Computed values

BeBi2K4 (R-3m)
functional: a fit to the RPA's screening (on r2SCAN's bands)
inverse screening length: 1.00 Å⁻¹